{"formula": "reaction WH2Cp2* → WHCp2* + H* on W(110)", "xc": "optB88-vdW//rev-vdW-DF2", "remark": "the same calculation in rev-vdW-DF2 missed its lab check; the barrier may be far too high, as the path may not begin at the reactant's lowest pose; it probably has a faster way to split", "ETS − EIS, with the adsorbed reactant as initial state [eV]": 0.59, "transition-state energy referenced to the vapour-phase reactant [eV]": -4.21}
{"formula": "gaseous Fe(acac)2", "case": "name: bis(acetylacetonato)iron", "xc": "ωB97M-V without VV10//ωB97X-D3(BJ)", "net dipole moment [D]": 0.01}
{"formula": "the aqueous cleavage of the Si-C bond of Si(OH)3-CH2OH (a cluster model of a low-k film, as made or after a plasma) by water", "case": "3 further explicit waters, in pure water, associative path", "xc": "PBE0-D3(BJ)/SMD//B3LYP-D4", "remark": "this method missed its lab check", "relative Gibbs energy of the pre-reactive complex (25 °C, separated reactants as zero) [kJ mol⁻¹]": 7.1, "free energy ΔG of the reaction intermediate referenced to infinitely separated reactants (adduct, 25 °C) [kJ mol⁻¹]": 79.0, "free energy of the second transition state (Si–C bond breaking and hydrogen transfer) relative to the isolated reactants at 25 °C [kJ mol⁻¹]": 169.9, "Gibbs free energy of the product complex relative to the separated reactants at 25 °C [kJ mol⁻¹]": -104.1}
{"formula": "dissociative ionization of gaseous CrO₂(NH₂)₂ by electron impact to give CrO₂(NH₂) + NH₂⁺ + 2 e⁻", "xc": "ωB97M-V//ωB97X-D3(BJ)", "remark": "not checked against measurements; unsure, as CCSD(T) disagrees; the double hybrid and the other functionals disagree; a structure keeps a stray imaginary mode", "reaction threshold energy from thermochemistry at 0 K [eV]": 13.59}
{"formula": "the aqueous cleavage of the Si-Cl bond of Si(OSiH3)3-Cl (a cluster model of SiO2 with leftover Cl) by HF2⁻", "case": "3 further explicit waters, etchant at 1 mol/L, associative path", "xc": "ωB97M-V/SMD//B3LYP-D4", "remark": "this method missed its lab check", "ΔG‡ at 25 °C (maximum rise in G from the reactants or any prior minimum) [kJ mol⁻¹]": 39.3, "log10 of the Eyring rate constant per bond (s⁻¹) at 25 °C and 1 M etchant": 5.9, "common logarithm of the per-bond second-order rate constant k2 in L mol⁻¹ s⁻¹ (Eyring theory, 25 °C, infinite dilution)": 5.9}
{"formula": "anatase polymorph of TiO₂ with substitution of 1 Ti by V and 1 O by N in every 8 formula units", "case": "lowest arrangement found, stress-free, space group Cm, the ideal anatase cell's axes a ≤ b, single domain at 0 K and fixed strain", "xc": "r2SCAN+rVV10 with PBEsol's Born charges and ε∞", "remark": "this method missed its lab check", "lowest principal static k-value": 27.3, "second-largest eigenvalue of the total (electronic + ionic) dielectric tensor": 52.3, "ε_static (largest eigenvalue)": 55.4}
{"formula": "amorphous In-Ga-Zn oxide (In:Ga:Zn = 2:1:2)", "case": "O atom (neighbours Ga at 1.86 Å (which has 5 O), Ga at 1.91 Å (5 O), In at 2.15 Å (5 O)), defect-free, quenched sample 1", "xc": "r²SCAN", "remark": "not checked against measurements; a learned potential made the glass", "initial-state chemical shift of the O 1s binding energy from its mean in the defect-free film [eV]": -0.39}
{"formula": "amorphous In-Ga-Zn oxide (In:Ga:Zn = 4:2:3)", "case": "O atom (bonded to 2 In and 2 Ga; to 1 In and 3 Ga without the defect; 3.93 Å from the defect) at interstitial H (charge +1; as a hydroxyl; nearest metals Ga at 2.3 Å, Zn at 2.4 Å, Ga at 2.8 Å, In at 3.1 Å and Zn at 3.2 Å)", "xc": "r²SCAN", "remark": "not checked against measurements; a learned potential made the glass; without the cell's charged background, about 0.2 eV higher per unit of positive charge; with the core hole its sign may differ", "initial-state chemical shift of the O 1s binding energy from its mean in the defect-free film [eV]": 0.05, "initial-state O 1s core-level binding energy shift relative to the same atom in the defect-free structure [eV]": -0.27}
{"formula": "gallium mononitride", "case": "F-S pair (Fᵢ–S_N), charge 0, atom: F with 3 Ga at 1.98 to 2.07 Å, 1 S at 2.34 Å and 5 N at 2.35 to 2.45 Å, part of the defect", "xc": "r²SCAN", "ground-state Bader charge of F [e]": -0.84}
{"formula": "wurtzite CoO(0001) with 5.7 bridging OH per nm² (a model of cobalt's native oxide)", "case": "MoCl5 adsorbed on a full inhibitor layer of butanethiol (bound by BuSH + OH* → C4H9S* + H2O; 5.7 per nm²), 1.40 nm² cell, gas at 10 Pa", "xc": "transition-state theory on rev-vdW-DF2//r2SCAN+rVV10", "remark": "not checked against measurements; this method nearly closes the oxide's gap; with estimated vibrations", "log10 of the equilibrium fractional coverage of the molecular (non-dissociated) precursor state at 400 °C, ignoring its reactions": -8.2}
{"formula": "V₃CAs", "sg": "#63", "case": "r2SCAN structure, axes a < c < b", "xc": "HSE06 + Boltzmann transport with a constant mean free path", "remark": "not checked against measurements", "transverse orbital magnetoresistance Δρ/ρ at Bλ = 100 T nm (averaged over three axes) [%]": 1.8, "transverse orbital magnetoresistance Δρ/ρ at Bλ = 1000 T nm (averaged over three axes) [%]": 36, "orbital magnetoresistance with field parallel to current (average of three axes, B times mean free path = 100 T nm) [%]": 0.81, "orbital magnetoresistance with field parallel to current (average of three axes, B times mean free path = 1000 T nm) [%]": 14}
{"formula": "amorphous HfO2 on amorphous In3GaZn2O8", "case": "Zn atom (bonded to 3 O at 1.90 to 1.98 Å and 1 F at 1.99 Å; bonded to the added F; 1.4 Å into the amorphous In3GaZn2O8 from the interface) at an O vacancy with added F (charge +1; 0.6 Å into the amorphous In3GaZn2O8 from the interface) in a stack", "xc": "r2SCAN ΔSCF on HSE06 geometries", "remark": "atoms' shifts narrowly missed their lab check; one small model of the interface; includes a wider rearrangement of the stack", "zinc 2p binding energy minus its average over the interior of the amorphous In₃GaZn₂O₈ lacking the defect [eV]": 0.46}